1. CaSiN<sub>2</sub> (I-42d), neutral calcium vacancy, periodic cell with 64 atoms: HSE06 hybrid DFT calculated maximum gap around the Fermi energy 4.684 eV, calculated energy separation between the highest filled and lowest empty states 0.000 eV, net magnetic moment of the simulation cell (spin only) 2 μB, highest spin moment of any atom 0.193 μB [measured: undoped CaSiN2 (orthorhombic, Pbca): optical gap = 4.16 eV (powder, diffuse reflection spectrum)]
2. hafnium telluride (Hf<sub>2</sub>Te) (C2/m): SOGGA DOS within ~0.4 eV of E<sub>F</sub> 0.745 states/eV per atom
3. GaAl<sub>3</sub>P<sub>3</sub>Bi (R3m): HISS C44 42.98 GPa, VRH Poisson's ratio 0.253, polycrystalline longitudinal elastic wave velocity v<sub>l</sub> 5.895 km/s, polycrystalline transverse sound velocity 3.392 km/s, Debye characteristic temperature from elastic data 396.5 K
4. Sc-Pd-Au-Ga compound Sc<sub>4</sub>PdAu<sub>2</sub>Ga (R-3m), neutral antisite scandium on the palladium sublattice, 32 atoms per supercell, pure elements as reference: MACE-MPA-0 (machine-learned potential) formation energy E<sub>f</sub> 2.23 eV
5. ScHCl (R-3m): r2SCAN meta-GGA DOS within ~0.2 eV of E<sub>F</sub> 0.197 states/eV per atom
6. zinc vanadium oxide (ZnVO<sub>3</sub>) (Cmcm), (0 1 0) surface, 15.2 Å thin film: DFT (PBEsol) E<sub>vac</sub> − E<sub>CBM</sub> 4.67 eV
7. Sn<sub>3</sub>Si<sub>4</sub>C<sub>3</sub> (Cm), neutral silicon vacancy (next to 3 Si), periodic cell with 30 atoms: r2SCAN meta-GGA DOS within ~0.4 eV of E<sub>F</sub> 0.212 states/eV per atom
8. cobalt nickel silicide (CoNiSi) (Pnma), (0 0 1) surface, 10.5 Å thin film: DFT-LDA DOS within ~0.2 eV of E<sub>F</sub> 0.955 states/eV per atom
9. Rb5CuSb2 (R-3m): r²SCAN0 calculated E<sub>gap</sub> 2.13 eV
10. TaRb<sub>3</sub>Se<sub>3</sub>Te (Cmc2<sub>1</sub>): DFT (PBEsol) mean atomic volume 36.6 Å³/atom
11. NpPd2Ge2 (I4/mmm): r2SCAN meta-GGA mean atomic volume 18.7 Å³/atom
12. Hf-Pd-Cu compound Hf<sub>4</sub>PdCu (P4/mmm), (1 1 0) surface, 4.5 Å thin film: r²SCAN+D3(BJ)-ATM specific surface energy 2.15 J m-2
13. Li2SnF6 (P42/mnm), (001) surface, 9.2 Å film: DFT-LDA ionization energy 8.80 eV
14. copper tin phosphide (Cu<sub>2</sub>SnP<sub>2</sub>) (P-3m1), (10-11) surface, 5.9 Å thin film: HISS work function φ 5.06 eV
15. Ba-Zr-Ir compound BaZrIr (P4/nmm), (1 0 0) surface, 9.3 Å thin film: HSE06 hybrid DFT (remark: doubtful: it includes the strain energy of another functional's geometry) specific surface energy 0.98 J m-2
16. Ti-Cu-Ag-Al compound TiCu<sub>2</sub>Ag<sub>2</sub>Al (Amm2): OFR2 (remark: doubtful: it includes the strain energy of another functional's geometry) excess enthalpy over a mechanical mixture of Cmmm TiCu<sub>4</sub>Al and Cmmm TiAg<sub>4</sub>Al 36.28 meV/atom
17. Ni<sub>3</sub>Sb<sub>2</sub>As<sub>2</sub> (P2<sub>1</sub>/c), (0 1 0) surface, 9.5 Å thin film: HISS work function φ 4.95 eV
18. cadmium oxide (CdO) (R3m): HSE06 hybrid DFT calculated maximum gap around the Fermi energy 1.065 eV, calculated energy separation between the highest filled and lowest empty states 1.065 eV [measured: CdO (phase not stated): band gap = 0.84 eV (indirect)]
19. Cd<sub>2</sub>PbSTe<sub>2</sub> (P3m1), substitutional mercury impurity at the cadmium site (next to 4 Te), 1 out of 8: HSE06 hybrid DFT length of lattice vector a 4.674 Å, length of lattice vector c 11.31 Å, doped-site bond distance d<sub>avg</sub>, averaged over the 4 nearest neighbours 2.858 Å, volume change per atom 0.038 %
20. Zr-Zn-Al compound Zr<sub>4</sub>Zn<sub>3</sub>Al (P4/mmm), neutral zinc vacancy (site 1 of 2), periodic cell with 32 atoms: HISS DOS within ~0.4 eV of E<sub>F</sub> 0.553 states/eV per atom
21. SnSSe (C2), neutral antisite tin on the selenium sublattice, 36 atoms per supercell, pure elements as reference: DFT (PBEsol) formation energy E<sub>f</sub> 0.64 eV
22. Ru-Ni compound Ru<sub>4</sub>Ni (Immm), (1 1 0) surface, 8.6 Å thin film: r2SCAN meta-GGA specific surface energy 2.56 J m-2
23. SbSeBr (P3m1): r²SCAN+D3(BJ) mean atomic volume 29.9 Å³/atom
24. Y-Zn-In compound Y<sub>2</sub>ZnIn (Fm-3m), (1 1 0) surface, 7.7 Å thin film: HSE06 hybrid DFT calculated E<sub>gap</sub> 0.00 eV
25. LaCoPoO6 (P312), (11-20) surface, 10.4 Å film: HSE06 hybrid DFT calculated E<sub>gap</sub> 1.33 eV
26. RbKHgTe (F-43m), Sr substituting for K, 1 in 8: M06-SX calculated maximum gap around the Fermi energy 1.929 eV, highest spin moment of any atom 0.016 μB
27. spinel Sc<sub>2</sub>MgSe<sub>4</sub>: r2SCAN meta-GGA ΔE<sub>f</sub> -1.84 eV per atom
28. sodium barium gallium fluoride (NaBaGaF<sub>6</sub>) (P312), neutral fluorine vacancy, periodic cell with 27 atoms: r2SCAN meta-GGA net magnetic moment of the simulation cell (spin only) 1 μB, highest spin moment of any atom 0.153 μB
29. awaruite (FeNi<sub>3</sub>), (3 1 1) surface, 4.2 Å thin film: DFT (PBEsol) specific surface energy 2.78 J m-2
30. ilmenite-type SnCaO<sub>3</sub>, substitutional ruthenium impurity at the tin site, 1 out of 8: r2SCAN meta-GGA length of lattice vector a 5.492 Å, length of lattice vector c 15.24 Å, doped-site bond distance d<sub>avg</sub>, averaged over the 6 nearest neighbours 2.025 Å, volume change per atom -0.754 %
31. AlGeTe<sub>3</sub> (P-31m): rVV10 C33 32.27 GPa, C44 6.23 GPa, VRH Poisson's ratio 0.286
32. Ca-Sc-Pt compound CaSc<sub>2</sub>Pt<sub>3</sub> (P4/mmm), substitutional silver impurity at the platinum site (14-fold site), 1 out of 12: BEEF-vdW (remark: doubtful) energy of substitution 1.68 eV